DD-RSH-CAM run on rhombohedral AgKH₂ (space group R3m) finished: theoretical minimum direct band gap = 3.102 eV
DD-r²SCANH run on orthorhombic KTlAgTaSe₄ (space group I222), at the lattice parameters of KTlInTaSe₄ finished: theoretical minimum direct band gap = 2.551 eV
DFT-HSE06 run on rhombohedral LuKO₂ (space group R3̄m) finished: theoretical minimum direct band gap = 2.300 eV
DFT-HSE06 run on orthorhombic Cu₂ZnTiS₂Se₂ (space group Fmm2) finished: theoretical minimum direct band gap = 1.619 eV